DFT results

According to r²SCAN+rVV10, the (11-20) facet of MgLaNi2P2 in P-3m1 (4.0 Å film) has a surface formation energy of 1.3 J m-2.

According to BEEF-vdW, the (110) facet of Ti4AgZn in P4/mmm (6.2 Å film) (remark: doubtful: it includes the strain energy of another functional's geometry) has a surface formation energy of 1.9 J m-2.

At the optB88-vdW level, the (10-10) facet of Sc2HfZn6 in P6/mmm (6.4 Å film) (remark: doubtful: it includes the strain energy of another functional's geometry) shows a surface formation energy of 1.6 J m-2.

According to DFT (PBEsol), the (100) facet of Mn4GaAl5 in C2/m (11.8 Å film) has a surface formation energy of 2.1 J m-2.

At the PET-OMat-S+D3(BJ) (machine-learned potential) level, the (100) surface of Na2BaSiSe4 in I-42m (11.1 Å film) shows a surface formation energy of 0.4 J m-2.

At the DFT (PBEsol) level, the (100) surface of CaNiGe in P4/nmm (10.3 Å film) shows a surface formation energy of 1.0 J m-2.

According to DFT (r2SCAN), the (001) facet of CaCu2In in Pmma (14.3 Å film) has a surface formation energy of 0.7 J m-2.

At the hybrid DFT (HSE06) level, the (11-20) facet of HfTaNb in P3m1 (11.7 Å film) (remark: doubtful: it includes the strain energy of another functional's geometry) shows a surface formation energy of 2.2 J m-2.

At the hybrid DFT (HSE06) level, the (10-10) facet of LaPdCd in P-62m (19.8 Å film) (remark: doubtful: it includes the strain energy of another functional's geometry) shows a surface formation energy of 1.1 J m-2.

At the DFT (PBEsol) level, the (11-20) facet of NiAs-type niobium monosulfide in P63/mmc (9.8 Å film) shows a surface formation energy of 1.4 J m-2.

At the hybrid DFT (HSE06) level, the (100) surface of Al5P2Sb3 in I-4m2 (8.3 Å film) (remark: doubtful: it includes the strain energy of another functional's geometry) shows a surface formation energy of 0.7 J m-2.

At the hybrid DFT (HSE06) level, the (010) facet of In2GaAlSe6 in C2/c (8.2 Å film) shows a surface formation energy of 0.2 J m-2.

At the BEEF-vdW level, the (101) facet of RuNi2Ga3 in P4/mmm (8.4 Å film) (remark: doubtful: it includes the strain energy of another functional's geometry) shows a surface formation energy of 1.8 J m-2.

At the PET-OMat-S (machine-learned potential) level, the (110) surface of Zn3In in Cmcm (9.7 Å film) shows a surface formation energy of 0.4 J m-2.

At the DFT (r2SCAN) level, the (100) facet of Rh2InP in Pmmn (3.5 Å film) shows a surface formation energy of 1.2 J m-2.

According to r²SCAN+D3(BJ), the (010) facet of ScZr5N6 in C2/m (14.5 Å film) has a surface formation energy of 3.4 J m-2.

According to hybrid DFT (HSE06), the (100) facet of β-TiCu4 (4.5 Å film) (remark: doubtful: it includes the strain energy of another functional's geometry) has a surface formation energy of 1.5 J m-2.

At the PET-MAD-S 1.6 (machine-learned potential) level, the (0001) surface of Ag4CuS2 in R-3m (21.3 Å film) shows a surface formation energy of 0.2 J m-2.

According to N12, the (100) facet of Pd8CuIn2 in C2/m (20.0 Å film) (remark: doubtful: it includes the strain energy of another functional's geometry) has a surface formation energy of 1.5 J m-2.

According to DFT-LDA, the (0001) facet of HfPd3 in R-3m (4.6 Å film) (remark: doubtful: it includes the strain energy of another functional's geometry) has a surface formation energy of 2.0 J m-2.

According to hybrid DFT (HSE06), the (001) facet of Ti3CN2 in P4/nmm (12.7 Å film) (remark: doubtful: it includes the strain energy of another functional's geometry) has a surface formation energy of 1.9 J m-2.

At the DFT-LDA level, the (11-20) facet of InAl2PSb2 in P3m1 (4.3 Å film) shows a surface formation energy of 0.5 J m-2.

At the rev-vdW-DF2 level, the (100) facet of Pd7InGe2 in I4/mmm (8.0 Å film) (remark: doubtful: it includes the strain energy of another functional's geometry) shows a surface formation energy of 1.4 J m-2.

According to DFT-LDA, the (010) facet of Pb3SnSe2Te2 in Cm (8.8 Å film) (remark: doubtful: it includes the strain energy of another functional's geometry) has a surface formation energy of 0.4 J m-2.

At the DFT (PBEsol) level, the (11-20) facet of MnFeCoNi in P3m1 (3.7 Å film) (remark: doubtful: the cells may differ in a second way, such as a distortion that only some of them made, so their differences needn't come from the stated change) shows a surface formation energy of 3.0 J m-2.

At the r²SCAN+SOC level, the (110) surface of Mg3Sc4Hf in P4/mmm (11.4 Å film) (remark: doubtful: it includes the strain energy of another functional's geometry) shows a surface formation energy of 1.2 J m-2.

According to MACE-MPA-0 (machine-learned potential), the (110) facet of Sr2SnO4 (strontium orthostannate) in Cmce (10.4 Å film) has a surface formation energy of 1.1 J m-2.

According to MS-B86bl, the (110) facet of InSn2Se4 in I-42d (10.4 Å film) (remark: doubtful: it includes the strain energy of another functional's geometry) has a surface formation energy of 0.3 J m-2.

According to DFT (r2SCAN), the (100) facet of Pt5Cu2Ga in Pbam (10.7 Å film) has a surface formation energy of 1.9 J m-2.

At the HSE12s level, the (001) facet of La3FeC3 in Cmcm (13.6 Å film) (remark: doubtful: it includes the strain energy of another functional's geometry) shows a surface formation energy of 0.9 J m-2.

At the r²SCAN+SOC level, the (100) facet of YZrGe in P4/nmm (16.5 Å film) (remark: doubtful: it includes the strain energy of another functional's geometry) shows a surface formation energy of 1.6 J m-2.

At the revTPSS level, the (010) facet of Pb6Se5Te in C2/m (13.1 Å film) (remark: doubtful: it includes the strain energy of another functional's geometry) shows a surface formation energy of 0.4 J m-2.